CaRh2Ge2 [P4/nmm]
functional: DFT (r2SCAN)
permittivity at 633 nm (ε1): -9.7
permittivity at 633 nm (ε2): 13

C4H4O4N2 [P21/c]
functional: r2SCAN+rVV10
calculated least direct gap: 2.10 eV

ordered Ta0.5Nb0.5Mo3 [Amm2]
functional: DFT (r2SCAN)
nearest neighbours (Mo–Mo): 2.74 Å
nearest neighbours (Nb–Mo): 2.75 Å
nearest neighbours (Ta–Mo): 2.75 Å

VMn2Ir [Fm-3m]
functional: DFT (r2SCAN)
formation energy: -0.44 eV/atom